At the r2SCAN+rVV10 level, one H2 molecule on free-standing monolayer 1H-MoS2 with two neighbouring S vacancies in the upper face (dissociated and chemisorbed) (remark: one such state, which may not be the lowest) shows a height of its centre of mass above the sheet's mid-plane of 0.95 Å, an in-plane c.m. offset from the middle of the defect of 0.01 angstrom, a Bader charge of the molecule's atoms together of -0.80 e, a minimum H(molecule)–Mo(membrane) separation of 1.97 angstrom, a H-H distance between the molecule's formerly bonded atoms of 3.331 Å and a max. atomic displacement (sheet) of 0.11 angstrom. At the r2SCAN+rVV10 level, one CH4 molecule on free-standing monolayer h-BN with a 16-atom hole (four rings, fused as in pyrene) whose 10 rim atoms each carry one H (the relaxed defect's two sides differ, and one is called the upper, at the transition state for passing through) (remark: the top lies outside the opening, and another way may avoid it) shows a height of its centre of mass above the sheet's mid-plane of -2.05 Å, an in-plane c.m. offset from the middle of the defect of 1.61 angstrom, a Bader charge of the molecule of 0.00 e, a r_min between molecular H and sheet H of 2.37 angstrom, a minimum H(molecule)–B(membrane) separation of 3.21 angstrom and a minimum C(molecule)–H(membrane) separation of 3.19 angstrom.